Simulation summary

Task: estimate the PBEsol+DMFT result for the (1 1 1) surface of cubic Co$_8$N [#225] (12.3 Å thick layer).
Answer: maximum long-time d-shell magnetic moment in the paramagnetic phase 1.543 Bohr magnetons, highest instantaneous on-site magnetic moment of the d electrons 1.863 Bohr magnetons and quasiparticle mass renormalization 2.688

Q: What does PBEsol+DMFT give for trigonal Co$_2$Ga$_2$Sn [#164]?
A: The maximum long-time d-shell magnetic moment in the paramagnetic phase is 0.177 Bohr magnetons, the highest instantaneous on-site magnetic moment of the d electrons is 1.363 Bohr magnetons and the quasiparticle mass renormalization is 1.387.

Q: What does PBEsol+DMFT give for the (11-20) surface of trigonal Zr$_3$NbGa$_2$C$_2$ [#156] (4.9 Å thick layer)?
A: The maximum long-time d-shell magnetic moment in the paramagnetic phase is 0.125 Bohr magnetons, the highest instantaneous on-site magnetic moment of the d electrons is 1.715 Bohr magnetons and the quasiparticle mass renormalization is 1.022.

Q: What does PBEsol+DMFT give for tetragonal BaNbNiAs$_2$ [#119]?
A: The maximum long-time d-shell magnetic moment in the paramagnetic phase is 0.270 Bohr magnetons and the highest instantaneous on-site magnetic moment of the d electrons is 1.762 Bohr magnetons.

Q: What does PBEsol+DMFT give for Pb on the Sn site (Pb$_{Sn}$) in rhombohedral VSnO$_2$ [#166] (Pb doping level: 14.3%)?
A: The maximum long-time d-shell magnetic moment in the paramagnetic phase is 1.957 Bohr magnetons and the highest instantaneous on-site magnetic moment of the d electrons is 2.164 Bohr magnetons.

Task: estimate the PBEsol+DMFT result for Cl substituting for F in HfVF6 [Fm-3m] (4.17% Cl).
Answer: maximum long-time d-shell magnetic moment in the paramagnetic phase 2.963 Bohr magnetons and highest instantaneous on-site magnetic moment of the d electrons 2.994 Bohr magnetons

Q: What does PBEsol+DMFT give for F on the S site (F$_{S}$) (next to 3 Cr) in monoclinic SrCuCrS$_3$ [#11] (F doping level: 8.33%)?
A: The maximum long-time d-shell magnetic moment in the paramagnetic phase is 3.671 Bohr magnetons and the highest instantaneous on-site magnetic moment of the d electrons is 3.817 Bohr magnetons.

Q: What does PBEsol+DMFT give for P on the Ru site (P$_{Ru}$) in tetragonal RuO$_2$ [#136] (P doping level: 25%)?
A: The maximum long-time d-shell magnetic moment in the paramagnetic phase is 0.276 Bohr magnetons and the highest instantaneous on-site magnetic moment of the d electrons is 1.498 Bohr magnetons.